Computed values

OH-terminated α-cristobalite SiO2(101) bearing 4.9 single Si–OH groups per square nanometer, O atom (in C13H17HfO4; bonded to 2 O) of the adsorbed product of the step O-Hf(MeCp)2(OMe)* + O3 → O-Hf(MeCp)(OMe)(MeCpO3)* (earlier: Hf(MeCp)2Me(OMe) binds at O-H and loses Me as CH4), surface concentration Γ = 0.61 nm⁻² / PBEsol ΔSCF on r²SCAN+rVV10 geometries (remark: its lab check passed, but had no case like this; the product may have lower forms; less sure, as electrons probably drifted into a level that the hole pulls down) / O 1s XPS binding energy referred to the vacuum level of the surface before adsorption and calibrated to a single measured peak: 540.16 eV / ΔBE(O 1s) vs. the substrate peak: 2.21 eV
hydroxylated monoclinic HfO2(-111) surface (2.3 terminal OH/nm², 2.3 bridging OH/nm²), surface O atom (bonded to Hf, and to Hf of the adsorbate; accepting an H bond from O; 0.1 Å above the adsorbate-free surface's top heavy atom) beside the adsorbed product of the step O-H* + Hf(MeCp)2Me(OMe) → O-Hf(MeCp)2Me* + MeOH, surface concentration Γ = 0.76 nm⁻² / PBEsol ΔSCF on r²SCAN+rVV10 geometries (remark: its lab check passed, but had no case like this; the product may have lower forms) / O 1s XPS binding energy referred to the vacuum level of the surface before adsorption and calibrated to a single measured peak: 534.72 eV / ΔBE(O 1s) vs. the substrate peak: -0.63 eV
amorphous HfO2 capacitor with W(110) electrodes and 6.2 excess O atoms per nm², O atom (bonded to 3 Hf at 2.07 to 2.23 Å; 5.0 Å into the amorphous HfO2 from the electrode's outer plane) in a stack / LAK ΔSCF on r²SCAN geometries (remark: atoms' shifts narrowly missed their lab check; one small model of the interface; the stack has a lower, rebuilt form; the oxide's binding energies are probably too high) / O 1s binding energy relative to the Fermi level, calibrated to one measured line: 531.01 eV
hydroxylated monoclinic ZrO2(-111), with 4.5 bridging OH per nm², surface O atom (bonded to 2 Zr, and to Si of the adsorbate; 0.3 Å below the adsorbate-free surface's top heavy atom) beside the adsorbed product of the step O-H* + SiH2(NEt2)2 → O-SiH2(NEt2)* + HNEt2, coverage 0.75 per nm² / PBEsol ΔSCF on r²SCAN+rVV10 geometries (remark: its lab check passed, but had no case like this; the product may have lower forms) / O 1s XPS binding energy referred to the vacuum level of the surface before adsorption and calibrated to a single measured peak: 535.70 eV / ΔBE(O 1s) vs. the substrate peak: 0.87 eV
a-InGaZnO4 functionalized with OH at 6.9 groups/nm², surface O atom (bonded to Ga, and to Ta of the adsorbate; 0.3 Å above the adsorbate-free surface's top heavy atom) beside the adsorbed product of the step O-TaCl4* + H2O → O-TaCl3(OH)* + HCl (earlier: TaCl5 binds at O-H and loses Cl as HCl), surface concentration Γ = 0.86 nm⁻² / HSE06 ΔSCF on r²SCAN+rVV10 geometries (remark: its lab check passed, but had no case like this; one small patch, and a learned potential made the glass; the surface is metastable, as it has a lower form; the product may have lower forms) / O 1s XPS binding energy referred to the vacuum level of the surface before adsorption and calibrated to a single measured peak: 536.26 eV / ΔBE(O 1s) vs. the substrate peak: 1.73 eV
hydroxylated α-Al2O3 (0001) facet with bridge-bonded OH at a surface concentration of 15.3/nm², surface O atom (bonded to H and 2 Al, and to Hf of the adsorbate; donating 2 H bonds to O; level with the adsorbate-free surface's top heavy atom; O-Al 1.88 to 2.03 Å, O-adsorbate Hf 2.20 Å) beside the adsorbed product of the step O-HfCl3* + H2O → O-HfCl2(OH)* + HCl (earlier: HfCl4 binds at O-H and loses Cl as HCl), surface concentration Γ = 0.73 nm⁻² / HSE06 ΔSCF on r²SCAN+rVV10 geometries (remark: its lab check passed, but had no case like this; the product may have lower forms) / O 1s XPS binding energy referred to the vacuum level of the surface before adsorption and calibrated to a single measured peak: 536.23 eV / ΔBE(O 1s) vs. the substrate peak: 2.07 eV
TiN(001)/a-HfO2/TiN(001) (+5.2 O/nm²), mean line of the regular O atoms 3 to 5.5 Å from the metal in the amorphous HfO2 in a stack / r²SCAN ΔSCF (remark: one small model of the interface; the stack has a lower, rebuilt form; the oxide's binding energies are probably too high) / O 1s binding energy relative to the Fermi level, calibrated to one measured line: 530.04 eV
TiN(001)/a-ZrO2/TiN(001) (+5.2 O/nm²), O atom (bonded to 2 Ti at 1.92 to 2.09 Å and 1 Zr at 2.03 Å; 2.5 Å from the defect's centre; 1.8 Å into the amorphous ZrO2 from the electrode's outer plane) at interstitial O (1.7 Å into the amorphous ZrO2 from the electrode's outer plane) in a stack / r²SCAN ΔSCF (remark: atoms' shifts narrowly missed their lab check; one small model of the interface; includes a wider rearrangement of the stack; atoms move off their sites; the oxide's binding energies are probably too high) / O 1s binding energy relative to the Fermi level, calibrated to one measured line: 529.56 eV
bare RuAl(110), O atom (bonded to S, and to Ru of the surface) of intact adsorbed SOCl2, coverage 1.00 per nm² / r²SCAN ΔSCF on r²SCAN+rVV10 geometries (remark: its lab check passed, but had no case like this; partly dissociated, with a bond stretched by over 18%; at best metastable, as a reacted form is lower) / O 1s binding energy (referenced to the Fermi level, calibrated to one measured line): 530.85 eV
hydroxylated bixbyite In2O3(111) surface with 3.4 bridging OH groups per nm², O atom (in CH3O3S; bonded to S, and to In of the surface; one of 3 alike) of the adsorbed product of the step OH* + MeSO3H → O3SMe* + H2O, surface concentration Γ = 0.56 nm⁻² / PBEsol ΔSCF on r²SCAN+rVV10 geometries (remark: its lab check passed, but had no case like this; the product may have lower forms) / O 1s XPS binding energy referred to the vacuum level of the surface before adsorption and calibrated to a single measured peak: 536.82 eV / ΔBE(O 1s) vs. the substrate peak: 2.76 eV
gaseous formic acid (HCOOH), O atom (bonded to H and C), isolated gas-phase molecule / r²SCAN ΔSCF on r²SCAN+rVV10 geometries / vacuum-referenced O 1s core-level binding energy calibrated against one experimental peak: 540.75 eV / O 1s chemical shift referenced to the oxygen atom bonded to 2 H in the free H2O molecule: 0.86 eV / initial-state term of ΔEB(O 1s) relative to O attached to 2 H in H2O gas: 1.72 eV / screening contribution to the O 1s binding energy shift with respect to O bound to 2 H atoms in gaseous H2O: -0.86 eV
Mo(110), with half a layer of O in threefold hollows (2×1), O atom (bonded to C, and to 3 Mo of the surface) of intact adsorbed hexafluoroacetylacetone (enol), coverage 0.89 per nm² / PBEsol ΔSCF on r²SCAN+rVV10 geometries (remark: its lab check passed, but had no case like this; at best metastable, as a reacted form is lower) / O 1s binding energy (referenced to the Fermi level, calibrated to one measured line): 532.39 eV
Si(100)-(2×1) with the dangling bond of every dimer atom saturated by one H, O atom (in C3CoNO4; bonded to C; one of 3 alike) of reacted Co(CO)3(NO) (inserted into a surface Si-Si bond), surface concentration Γ = 0.85 nm⁻² / r²SCAN ΔSCF on r²SCAN+rVV10 geometries (remark: its lab check passed, but had no case like this; other products may be lower; less sure, as electrons probably drifted into a level that the hole pulls down) / O 1s XPS binding energy referred to the vacuum level of the surface before adsorption and calibrated to a single measured peak: 538.02 eV
pristine TiN (100) facet, O atom (bonded to S) of intact adsorbed MeSO3H, surface concentration Γ = 0.86 nm⁻² / RPBE ΔSCF on r²SCAN+rVV10 geometries (remark: its lab check passed, but had no case like this; at best metastable, as a reacted form is lower; the hole is probably overscreened in this small cell; a charge-transfer final state, so the main line may lie higher) / O 1s binding energy (referenced to the Fermi level, calibrated to one measured line): 533.81 eV
4H-SiC(0001) surface with each topmost Si atom capped by one H atom, O atom (in H3O4Ru; bonded to H and Ru, and to Si of the surface; O-Ru 2.25 Å, O-surface Si 1.70 Å) of reacted RuO4 (split into ORu (on C and Si) and 3 × OH (with H from the slab, on Si)), surface concentration Γ = 1.02 nm⁻² / HSE06 ΔSCF on r²SCAN+rVV10 geometries (remark: its lab check passed, but had no case like this; other products may be lower) / O 1s XPS binding energy referred to the vacuum level of the surface before adsorption and calibrated to a single measured peak: 537.94 eV
gaseous pivalic acid (tBuCOOH), O atom (bonded to C), isolated gas-phase molecule / RPBE ΔSCF on r²SCAN+rVV10 geometries / vacuum-referenced O 1s core-level binding energy calibrated against one experimental peak: 537.73 eV / O 1s chemical shift referenced to the oxygen atom bonded to 2 H in the free H2O molecule: -2.17 eV